Q: What does DFT-HSE06 give for a fluorine-for-oxygen substitution paired with a silicon-for-germanium substitution in quartz-type germanium(IV) oxide (charge 0, spin 1/2, about C1 symmetry, nucleus: F with 1 Si at 1.60 Å, part of the defect, 2.54 Å from the atom with the most spin) (remark: this charge is never the stable one; in a test radical the isotropic part was over 25% off the all-electron value)?
A: The ¹⁹F principal hyperfine coupling constant (smallest in magnitude) is 558 MHz, the intermediate-magnitude principal value of the ¹⁹F hyperfine tensor is 559 MHz, the ¹⁹F principal hyperfine coupling constant (largest in magnitude) is 820 MHz and the core-polarization contribution to the isotropic ¹⁹F hyperfine constant is -48.7 MHz.